First-principles data

DFT (r2SCAN) gives SrZnNF in R-3m an energy of formation of -1.77 eV per atom.
hybrid DFT (HSE06) gives Na2Be(CO3)2 in C2, monoclinic a calculated least direct gap of 7.35 eV.
G0W0@r²SCAN predicts that NaSi2P3 in Cmc2_1, orthorhombic (start: r²SCAN) has a least direct gap by G0W0 from r2SCAN of 2.33 eV and an excess of the least direct gap over the band gap by G0W0 from r2SCAN of 0.04 eV.
r²SCAN+rVV10, averaged at 300 K gives CuHfTaS5 in P2_1/m, monoclinic a mean hole mass of 1.14 mₑ.
r²SCAN+D4 gives CdSb4Se7 in P-3m1, trigonal a density of 5.98 g/cm³ and an energy above competing phases of 24 meV/atom.
r²SCAN+rVV10 gives yttrium iodide in R-3, rhombohedral a calculated excess of a free layer's least direct gap over its band gap of 0.09 eV, a depth of a free layer's highest filled level below the vacuum's of 6.84 eV, a step in the vacuum level across a free layer of 0.00 eV, a calculated excess of a free layer's band gap over the crystal's of 0.24 eV and a net moment of a free layer of 0 μB per nm².
r²SCAN+rVV10 gives Ge6Si in R-3 a net moment of 0.00 μB per atom.
DFT (r2SCAN) predicts that Cu2ZnO4 in I41/amd has a volume of 10.9 Å³ per atom.